{"formula": "interstitial H near the polar-face SiO₂/4H-SiC interfaces, model 3", "case": "a-SiO₂ on 4H-SiC(0001̄), C face, interface 2, 2.0 Å into the SiO₂, neighbours 1 C at q = +1, 1 C at q = -1", "xc": "HSE06", "remark": "one site in one model; its depth differs with its charge", "net spin polarization N↑ − N↓ in charge state +1 [μ_B]": 0.00, "nearest-neighbor distance of the H atom, to C, charge state +1 [angstrom]": 1.113, "intrinsic atomic orbital (IAO) partial charge of H in charge state +1 [e]": 0.25}
{"formula": "Ga vacancy-H complex in the near-interface region of Al₂O₃ on (0001) GaN", "case": "3.4 Å inside GaN from interface 1, Al₂O₃/GaN on the (0001) Ga face", "xc": "HSE06", "remark": "one site in one model; the defect moves or rebonds away from this site", "net spin polarization N↑ − N↓ in charge state +4 [μ_B]": 0.00, "nearest-neighbor distance of the H atom, to N, charge state +4 [angstrom]": 1.011, "intrinsic atomic orbital (IAO) partial charge of H in charge state +4 [e]": 0.28}
{"formula": "O vacancy near the interfaces of HfO₂ over SiO₂ on Si(001)", "case": "a-HfO₂ region, 2.8 Å from interface 3 (second interface of SiO₂ with HfO₂), 4-fold coordinated to Hf", "xc": "HSE06", "remark": "one site in one model; the defect moves or rebonds away from this site", "net spin polarization N↑ − N↓ in charge state +2 [μ_B]": 0.00, "minimum hafnium–hafnium separation across the vacancy in the +2 charge state [angstrom]": 3.34}
{"formula": "one NO molecule on a freestanding single h-BN layer with a 10-atom fused double-ring pore whose 8 rim atoms are each mono-H-terminated", "case": "the relaxed defect's two sides differ, and one is called the upper, in its physisorption well on the upper side on the way in", "xc": "rev-vdW-DF2 on r²SCAN+rVV10 geometries", "total magnetic moment μ_tot (spin contribution) [μ_B]": 1}
{"formula": "nitrogen on the oxygen site with added fluorine near the interface of a-SiO₂ on a-InGaZnO₄", "case": "at a depth of 6.5 Å in amorphous InGaZnO₄ from interface 1", "xc": "HSE06", "remark": "one site in one model", "net spin polarization N↑ − N↓ in charge state +5 [μ_B]": 1, "largest Hirshfeld-projected spin on any one atom, an N atom, charge state +5 [μ_B]": 0.45}
{"formula": "an N vacancy with added 2 H near the interface of SiO2 on the polar faces of GaN", "case": "1.3 Å into the GaN from interface 1, the Ga face, (0001), of GaN against SiO2", "xc": "HSE06", "remark": "one site in one model; the passivant doesn't stay bonded at the defect; the defect moves or rebonds away from this site; its depth differs with its charge", "net spin polarization N↑ − N↓ in charge state +3 [μ_B]": 0.00}
{"formula": "Si dangling bond (backed by two Si and one O) with added S near the interface of SiO2 on Si0.75Ge0.25(001) strained to Si", "case": "0.8 Å deep in Si₀.₇₅Ge₀.₂₅, measured from interface 2", "xc": "HSE06", "remark": "one site in one model; the passivant also bonds to other atoms", "net spin polarization N↑ − N↓ in charge state -1 [μ_B]": 0.00, "nearest-neighbor distance of the S atom, to Si, charge state -1 [angstrom]": 2.124, "intrinsic atomic orbital (IAO) partial charge of S in charge state -1 [e]": -0.45}
{"formula": "individual Si atom on an unsupported graphene layer without defects", "case": "where the atom lands", "xc": "rev-vdW-DF2 on r²SCAN+rVV10 geometries", "total magnetic moment μ_tot (spin contribution) [μ_B]": 2}
{"formula": "an Al vacancy near the interface of SiO2 on the polar faces of Al0.25Ga0.75N", "case": "0.6 Å into the Al0.25Ga0.75N from interface 1, the metal face, (0001), of Al0.25Ga0.75N against SiO2, at a site bonded to 3 N + 1 O", "xc": "HSE06", "remark": "one site in one model", "net spin polarization N↑ − N↓ in charge state +1 [μ_B]": 0.00, "minimum nitrogen–nitrogen separation across the vacancy in the +1 charge state [angstrom]": 1.24}
{"formula": "interstitial germanium near the interface of a HfO₂/SiO₂ stack on Si₀.₇₅Ge₀.₂₅(001) strained to the Si lattice", "case": "2.3 Å into the amorphous SiO2 from interface 4, the lower (001) face of Si0.75Ge0.25 against SiO2, bonded to 3 O at charge +2, bonded to 1 H + 1 O + 1 Si at charge 0", "xc": "HSE06", "remark": "one site in one model; the defect moves or rebonds away from this site", "net spin polarization N↑ − N↓ in charge state 0 [μ_B]": 0.00, "nearest-neighbor distance of the Ge atom, to H, charge state 0 [angstrom]": 1.570, "intrinsic atomic orbital (IAO) partial charge of Ge in charge state 0 [e]": 0.12}
{"formula": "a Ga vacancy with added H near the interface of amorphous SiO2 on β-Ga2O3(-201)", "case": "2.5 Å into the β-Ga2O3 from interface 1", "xc": "HSE06", "remark": "one site in one model", "net spin polarization N↑ − N↓ in charge state +2 [μ_B]": 2, "nearest-neighbor distance of the H atom, to O, charge state +2 [angstrom]": 0.978, "intrinsic atomic orbital (IAO) partial charge of H in charge state +2 [e]": 0.40, "largest Hirshfeld-projected spin on any one atom, an O atom, charge state +2 [μ_B]": 1.09}
{"formula": "Si vacancy decorated with 2 H atoms near the interface of Si₂N₂O on Si(001)", "case": "3.5 Å deep in Si, measured from interface 1", "xc": "HSE06", "remark": "one site in one model; a broken-symmetry spin state", "net spin polarization N↑ − N↓ in charge state 0 [μ_B]": 0.00, "largest Hirshfeld-projected spin on any one atom, an Si atom, charge state 0 [μ_B]": -0.53}